DFT results

HSE06 gives Rb2NaLiCu2As2 (Pm) a directional harmonic mean hole mass ⟨1/m_h*⟩⁻¹ of 1.444 m₀ and a RbNaCuAs–RbLiCuAs mixing energy (P21/m endmembers as reference) of 15.60 meV/atom. HSE06 predicts that the (1 1 0) facet of MgFeIr₂ (Fm3̄m, no. 225) (8.5 Å thick film) has a near-Fermi-level density of states (DOS, window half-width ≈ 0.2 eV) of 0.413 states/eV per atom, a spin polarization P close to the Fermi level of -13.59 % and a largest on-site spin moment of 3.679 μ_B. HSE06 predicts that a neutral Cuᵢ center in Ca₂PdH₄ (I4/mmm, no. 139) (pure-element reservoirs, 35-atom supercell) (remark: doubtful: it includes the strain energy of another functional's geometry) has a formation energy E_f of 1.31 eV. r²SCAN gives a Si_C center (next to 6 Ti) in Zr₂WTi₂C₅ (R3̄m, no. 166) (1 in every 20 substituted) a substitution energy of 2.86 eV. PET-OMat-S (machine-learned potential) predicts that the (1 0 0) facet of niobyl arsenate (P4/n, no. 85) (13.2 Å thick film) has an E_surf of 0.90 J/m2. HSE06 gives the (0 1 0) facet of LaCrSe₃ (Pnma, no. 62) (3.9 Å thick film) an E_vac − E_CBM of 5.01 eV. HSE06 gives Cu₃VSSe₃ (R3m, no. 160) a single-crystal elastic constant C33 of 56.65 GPa, a single-crystal elastic constant C44 of 24.61 GPa, a ν_VRH of 0.248, a longitudinal sound velocity v_l (polycrystalline) of 3.606 km s⁻¹, a polycrystalline shear wave velocity of 2.088 km s⁻¹ and a Debye temperature Θ_D from the average sound velocity of 246.0 K. PBEsol predicts that Ti₂PdGe₂ (P4/mbm, no. 127) has a bulk modulus B of 153 GPa. OFR2 predicts that CoIrAl₂O₈ (Immm, no. 71) has a total magnetic moment per atom of 0.04 μ_B/atom. PBEsol+DMFT predicts that the (001) surface of TiCoGa2 (Cmcm) (6.2 Å film) has a calculated band gap of 0.00 eV. HSE06 gives a Ti_As center (6-fold site) in arsenic(III) selenide (C2/m, no. 12) (doped with 8.33% titanium) (remark: doubtful: a missing or small moment may come from starting with too little spin, or none) a calculated HOMO-LUMO energy gap ΔE_HL of 0.000 eV. r²SCAN gives the (101̄0) facet of Ca₂LaGa₆ (P6/mmm, no. 191) (19.1 Å thick film) an E_surf of 1.26 J/m2. HSE06 gives Mg3Ta6O11 (P-3m1) a calculated largest gap near E_F of 1.362 eV and a calculated HOMO-LUMO energy gap ΔE_HL of 1.362 eV. PBEsol predicts that the (1 0 0) facet of Sc₅AsSe₄ (Immm, no. 71) (3.8 Å thick film) (remark: doubtful: the cell's symmetry or starting geometry may have kept it from a lower structure) has an extent of the slab's atomic coordinates along the surface normal of 2.434 Å. LDA gives NbCu₂ (P6₃/mmc, no. 194) a near-Fermi-level density of states (DOS, window half-width ≈ 0.4 eV) of 1.099 states/eV per atom. HISS gives the (1 1 0) facet of ScHfZn₂ (Fm3̄m, no. 225) (4.6 Å thick film) a calculated band gap of 0.00 eV.